Crystal; Symmetry; Case; Method; Surface energy σ [J/m2]
KHo2CuSe4; Cmcm; (131) surface; r2SCAN+rVV10; 0.69
V₂Cr₂C₃ (001) surface; Cmcm; -; r2SCAN meta-GGA; 2.33
strontium tellurate (SrTeO₄); P2₁/c; (101) surface; r2SCAN+rVV10; 0.80
strontium scandate (SrSc₂O₄); Cmcm; (110) surface; r2SCAN meta-GGA; 1.11